Computed values

With HSE06 ΔSCF, we obtain for an added Ti atom (bonded to 5 O at 2.02 to 2.32 Å and 1 Si at 2.67 Å; at the interface) at Ti on Hf's site (charge -3; spin moment 1 μB; at the interface) in a stack of amorphous HfO2 on amorphous SiO2 (remark: atoms' shifts narrowly missed their lab check; one small model of the interface; the mean of any spin-split line; includes a wider rearrangement of the stack; atoms move off their sites) a core-level Ti 2p3/2 binding energy (from the valence band maximum of amorphous HfO2, calibrated to one measured line) of 452.76 eV. With LDA on rescaled PBEsol geometries, we obtain for the step along [1-210] (that of faces tilted towards (10-10)) on the (10-11) surface of Ru in P63/mmc (unreconstructed, terrace ending in a close pair of planes, one layer high, from the vicinal (40-43) surface with terraces 18.2 Å wide, lowest-energy edge termination in PBEsol, whose least coordinated atom is Ru with 8 neighbours) (remark: such dipoles came out smaller than the few measured ones) a step dipole moment per period (positive if it lowers the work function) of 0.058 D. With HSE06 (relaxed in HSE06), we obtain for an O vacancy in amorphous In-Zn oxide (In:Zn = 1:5) (Fermi level at the conduction band minimum, against ½O2) (remark: a learned potential made the glass; not checked against measurements) a standard deviation over sites of the formation energy (charge +2) of 0.63 eV. With PBE0-D3(BJ)//ωB97X-D3(BJ), we obtain for the gas-phase dissociative ionization e⁻ + SeH(iPr) → SeH⁺ + iPr + 2 e⁻ (remark: not checked against measurements) a thermochemical threshold energy at 0 K of 12.28 eV. With rev-vdW-DF2, we obtain for β-PtI2 in P21/c a shortest I-Pt distance of 2.619 Å. With r2SCAN with HSE06 band edges, we obtain for Co_{B} in c-boron arsenide (best-case growth conditions for incorporation, μ_Co = -1.16 eV and μ_B = -0.24 eV with the elemental standard states as zero) (remark: the defect may not keep this charge in a larger cell; not checked against measurements) a formation energy with Fermi level at valence band top (charge +2) of 3.18 eV. Calculations on the ligand transfer F* + Si(CH3)4 → CH3* + SiF(CH3)3, which hands CH3 to a top Al atom (originally bonded to 3 O and 3 F) on fluorinated α-Al2O3(0001), with 15.3 F per nm² (1.37 nm² cell) with rev-vdW-DF2//r2SCAN+rVV10 (remark: not checked against measurements; a surface atom is also pulled from its site) yield a reaction energy (from the separated reactants to the adsorbed products, before desorption) of 1.55 eV. With r2SCAN+rVV10, we obtain for Si0.5Ge0.5(100)-(2×1) with one H per dimer atom, after F substitution of 1.6 H per nm² (1.23 nm² surface cell) (remark: one random arrangement of the alloy) a mean Bader charge before the modification (surface Si bonded to 1 F of the added atoms) of 0.91 e, a mean Bader charge after the modification (surface Si bonded to 1 F of the added atoms) of 1.07 e, a mean length of the intact back bonds to Ge, Si before the modification (surface Si bonded to 1 F of the added atoms) of 2.400 Å and a mean length of the intact back bonds to Ge, Si after the modification (surface Si bonded to 1 F of the added atoms) of 2.400 Å. Calculations on Ni_{In} in cubic indium oxide (charge 0, spin 1/2, on the In site with 6 O at a mean 2.18 Å, about Ci symmetry, nucleus: In with 6 O at 2.11 to 2.25 Å, 3.79 Å from the atom with the most spin, mean of 2 alike) with PBEsol on HSE06 geometries (remark: the isotropic part lacks core polarization) yield an isotropic ¹¹⁵In hyperfine coupling a of -0.40 MHz and an axial ¹¹⁵In hyperfine coupling b (A∥ = a + 2b) of -0.39 MHz. Calculations on the reaction AlH3(N(CH3)3)* → AlH2(N(CH3)3)* + H* on Al/Co-terminated CoAl(110) with harmonic transition-state theory on optB88-vdW//rev-vdW-DF2 (remark: the same calculation in rev-vdW-DF2 missed its lab check on barriers; it probably has a faster way to split) yield a log10 of the forward rate constant in s⁻¹ (200 °C) of 12.9, a log10 of the forward rate constant in s⁻¹ (300 °C) of 12.9, a log10 of the forward rate constant in s⁻¹ (400 °C) of 13.0, a log10 of the backward rate constant in s⁻¹ (300 °C, per site at unit coverages) of 12.0 and a log10 of the reaction probability per collision from the gas (300 °C) of 0.0. With PBEsol (partly with r2SCAN force constants) + T-matrix and Boltzmann transport, we obtain for Sb_{B} in cubic boron nitride (defect charge +2, concentration 1e20 cm⁻³, carrier-phonon scattering not included) (remark: the same calculation in r2SCAN missed its lab check on dopants that give free carriers; the defect's scattering is probably a little low; from a small supercell, whose images affect the defect strongly) a lattice thermal conductivity at 300 K (with only the defect's force-constant change) of 460 W/(m K). With a collision-limit estimate on ωB97M(2)//PBE0-D3(BJ), we obtain for the gas-phase reaction [ZnMe(NMe2)]2 → 2 ZnMe(NMe2) (remark: not checked against measurements) a log10 of an upper bound on the high-pressure rate constant in s⁻¹ (200 °C) of 4.3, a log10 of an upper bound on the high-pressure rate constant in s⁻¹ (300 °C) of 6.8 and a log10 of an upper bound on the high-pressure rate constant in s⁻¹ (400 °C) of 8.5. Calculations on gaseous MeN=CH2 (name: N-methylmethanimine) with ωB97M-V without VV10//ωB97X-D3(BJ) yield a dipole moment of 1.58 D and a mean static electronic polarizability of 5.37 Å³. With scalar-relativistic ωB97M-V, we obtain for the argon–bismuth neutral-atom pair in isolation (lowest state found, referenced to the free atoms) (remark: not checked against measurements; lacks spin-orbit coupling, which matters here) an interaction energy (2.8 Å apart) of 0.704 eV, an interaction energy (3 Å apart) of 0.373 eV, an interaction energy (3.25 Å apart) of 0.160 eV, an interaction energy (3.5 Å apart) of 0.062 eV and an interaction energy (3.75 Å apart) of 0.019 eV. Calculations on near-interface O vacancy in Al2O3/Al0.25Ga0.75N(0001) (a-Al2O3/Al0.25Ga0.75N(000-1) N-face, interface 2, 1.1 Å into the a-Al2O3, site bonded to 3 Al) with HSE06 (remark: one site in one model; one charge is only metastable; the glass itself may hold the carrier; the defect moves or rebonds away from this site; not converged with the cell's size; this method missed its lab check) yield a transition level above valence band of Al0.25Ga0.75N (-1/-2) of 4.33 eV, a transition level below conduction band of Al0.25Ga0.75N (-1/-2) of -0.62 eV, a transition level above valence band of amorphous Al2O3 (-1/-2) of 5.27 eV and a transition level below conduction band of amorphous Al2O3 (-1/-2) of 0.17 eV. Calculations on the reaction O-[C3H9Si]* + HfCp2Cl2 → O-Hf(C5H5)2Cl* + [C3H9Si]Cl (HfCp2Cl2 = dichlorobis(cyclopentadienyl)hafnium) at a full inhibitor layer of (dimethylamino)trimethylsilane (bound by SiMe3(NMe2) + H* → SiC3H9* + C2H7N; 2.8 per nm²) on amorphous SiO2 with 4.1×10¹⁴ OH/cm² (1.45 nm² supercell) with r2SCAN+rVV10 (remark: one patch of a glass that a learned potential made; the slab has a lower form) yield a Bader charge of the reacting O atom at the transition state of -1.57 e, a Bader charge of the reacting Si atom at the transition state of 2.82 e, a Bader charge of the reacting Hf atom at the transition state of 2.29 e and a Bader charge of the reacting Cl atom at the transition state of -0.69 e. Calculations on Co(CO)3(NO) adsorbed on Si-terminated CoSi2(111) precovered with 16.1 Si per nm² (1.12 nm² cell) with optB88-vdW//rev-vdW-DF2 (remark: the same calculation in rev-vdW-DF2 missed its lab check on clean surfaces; it binds differently on the clean surface) yield a change in adsorption energy from the clean surface (positive if weaker) of -0.40 eV. Calculations on an unsupported 6-cation-layer HfO2 (010) slab cleaved from the monoclinic P21/c phase (1-by-2 cell, both faces clean) with r2SCAN+rVV10 (remark: not checked against measurements) yield a mean bond length of O bound to 2 cations (at the surface) of 1.98 Å, a mean Bader charge of O bound to 2 cations (at the surface) of -1.24 e, a mean bond length of O bound to 4 cations (at the surface) of 2.22 Å and a mean Bader charge of O bound to 4 cations (at the surface) of -1.37 e. Calculations on gaseous Se(NEtMe)(OH) (name: (ethylmethylamido)(hydroxo)selenium) with binary-encounter-Bethe (BEB) theory on Hartree-Fock orbitals with an ωB97M-V threshold (remark: not checked against measurements) yield a peak total electron-impact ionization cross section of 15.6 Å² and an electron energy at the peak of the ionization cross section of 76 eV. With r2SCAN, we obtain for an O atom (bonded to 2 In, 1 Ga and 1 Zn; 2.98 Å from the defect) at interstitial H (charge -1; as H on metal; nearest metals Zn at 1.7 Å, In at 2.1 Å, Zn at 2.9 Å, Ga at 3.0 Å and In at 3.2 Å) in amorphous InGaZnO4 (remark: such values missed their lab check; a learned potential made the glass; usually not the lowest form at this charge; includes a lasting rearrangement of the glass) a quadrupole coupling C_Q of ¹⁷O of -3.12 MHz and a field-gradient asymmetry η of 0.36. Calculations on CrB-type yttrium monosilicide with r2SCAN (remark: not checked against measurements) yield a share of the Fermi surface area (open sheets) of 100 %. With RPBE on r2SCAN+rVV10 geometries, we obtain for one titanium atom on free-standing monolayer 1H-WSe2 with a vacancy of one tungsten and three of its selenium neighbours (cut from the upper face) (remark: the same calculation in r2SCAN+rVV10 missed its lab check) a binding energy (at its deepest site, against the free atom, positive if bound) of 6.39 eV, an energy relative to the free atom (at the transition state for passing through) of -6.37 eV, an energy relative to an adatom on the pristine sheet (at its deepest site) of -5.21 eV and an energy relative to an adatom on the pristine sheet (at the transition state for passing through) of -5.19 eV. With LAK on r2SCAN geometries, we obtain for an O atom (bonded to 1 In, 1 Ga and 2 Zn; 2.73 Å from the defect) at an O vacancy holding two H (charge 0; as two H on metals; the missing O was bonded to 2 In and 2 Zn; nearest metals Zn at 2.0 Å, In at 2.1 Å, In at 2.2 Å, Zn at 2.5 Å and Zn at 3.4 Å) in amorphous mixed oxide of indium, gallium and zinc in the atomic proportions 2:1:1 (remark: such values missed their lab check; a learned potential made the glass) a quadrupole coupling C_Q of ¹⁷O of 1.60 MHz. Calculations on near-surface H diffusion into the Si-terminated C54-TiSi2(111) slab (axes a < b < c, the most weakly bound atom of an adsorbed layer of 10.3 H atoms/nm² (7 per cell), with the others left on the surface, from its most stable site on the surface to that up to 2.15 Å deep, no tunneling) with r2SCAN+rVV10 + harmonic transition-state theory on rescaled rev-vdW-DF2 geometries and vibrations (remark: not checked against measurements; the clean surface is partly reconstructed; the shallow and deep sites lie at nearly one depth; the layer reconstructs the surface, and other reconstructions may be lower) yield a log10 of the rate constant in s⁻¹ (200 °C) of 0.7, a log10 of the rate constant in s⁻¹ (300 °C) of 2.9 and a log10 of the rate constant in s⁻¹ (400 °C) of 4.4. With r2SCAN + transition-state theory with r2SCAN vibrations, we obtain for the Cu vacancy on fcc Cu(110) (ideal cut) (remark: this method missed its lab check on pure metals' adatoms) a log10 of the defect's own diffusion coefficient in cm²/s at 300 °C (along [-110]) of -7.8, a log10 of the surface mass-transport diffusivity δD in cm³/s at 100 °C (along [-110]) of -22.9, a log10 of the surface mass-transport diffusivity δD in cm³/s at 300 °C (along [-110]) of -18.4 and a log10 of the surface mass-transport diffusivity δD in cm³/s at 400 °C (along [-110]) of -17.1. Calculations on V_{O}-mediated N_{O} diffusion in monoclinic zirconia (path: the lowest for long-range travel along one line, charge -1) with PBEsol (remark: not checked against measurements) yield a migration barrier of 2.45 eV. With ωB97M-V/SMD//B3LYP-D4, we obtain for the aqueous cleavage of the Si-Si bond of SiH3-SiH3 (a cluster model of silicon) by OH⁻ with N(CH3)4⁺ (associative mechanism, 3 additional explicit waters, preformed etchant complex at 1 mol/L) (remark: this method missed its lab check) an electronic energy of the product complex relative to the separated reactants of -128.7 kJ/mol. With HSE06 (partly with r2SCAN force constants) + T-matrix and Boltzmann transport, we obtain for In_{C} in 3C-silicon carbide (defect charge +2, spin moment 3 μB, concentration 1·10²⁰ cm⁻³, neglecting scattering by free electrons and holes) (remark: the same calculation in r2SCAN missed its lab check on dopants that give free carriers; the defect's scattering is probably a little low; leaves out scattering by the defect's spin or reorientation; may not be converged in the phonon mesh; from a small supercell, whose images affect the defect strongly) a reduction of the lattice thermal conductivity at 300 K of 66 % and an added thermal resistivity at 300 K of 3.7 m K/kW. Calculations on K_{Ga} in wurtzite gallium nitride (defects of charge -2 at 1×10²⁰ cm⁻³, no scattering by free electrons or holes, mean over crystal directions) with HSE06 (partly with r2SCAN force constants) + T-matrix and Boltzmann transport (remark: the same calculation in r2SCAN missed its lab check on dopants that give free carriers; the defect's scattering is probably a little low) yield a lattice thermal conductivity at 300 K (free paths limited by boundaries to 20 nm) of 15.7 W/(m K), a lattice thermal conductivity at 300 K (free paths limited by boundaries to 100 nm) of 32.4 W/(m K) and a lattice thermal conductivity at 300 K (free paths limited by boundaries to 1000 nm) of 55.6 W/(m K). Calculations on the aqueous equilibrium [TaO(OH)4(H2O)]⁻ + C6H8O7 ⇌ [Ta(C6H5O7)(OH)3]⁻ + 3 H2O (ligand, in any protonation state: citrate) with ωB97M-V/SMD//B3LYP-D4 with no outer waters (remark: not checked against measurements, and ωB97M-V/SMD's mean absolute error on binding constants is 8.1 log units) yield a log10 of the equilibrium constant at 25 °C of 20.2 and a standard Gibbs energy of reaction at 25 °C of -115.4 kJ/mol. Calculations on a surface O atom (bonded to 3 Ti; 0.1 Å below the adsorbate-free surface's top heavy atom) beside intact adsorbed MoCl5 on O-terminated TiN(111) (1 ML of O on the sites of the next N layer, with H on one third of the O atoms) (adsorbate coverage of 1.08 per nm²) with r2SCAN on r2SCAN+rVV10 geometries (remark: an idealized termination; may be in another magnetic state; a bond of the surface opens) yield a Bader charge of O (ground state) of -1.19 e and a Bader charge of O (with the core hole, counting its charge) of -0.78 e. With r2SCAN+rVV10, we obtain for the etch step (*Ge)(*Si)(*SiH)SiF + HF(g) + H2O(g) → (*Si)(*SiH)SiF2 + *GeH + H2O(g) (HF breaking the Si-Ge back bond, with H2O as the proton's relay; Ge in place of one of the site's Si neighbours) on (2×1)-reconstructed Si(100) carrying one H on every dimer atom (1.18 nm² surface cell) (remark: the saddle covers only a later part of the step) a Si-F distance at the transition state (a bond that the reaction forms) of 1.64 Å, a O-H distance at the transition state (a bond that the reaction forms) of 0.98 Å, a Ge-H distance at the transition state (a bond that the reaction forms) of 1.91 Å, a F-H distance at the transition state (a bond that the reaction breaks) of 1.69 Å, a O-H distance at the transition state (a bond that the reaction breaks) of 1.15 Å and a Si-Ge distance at the transition state (a bond that the reaction breaks) of 3.18 Å.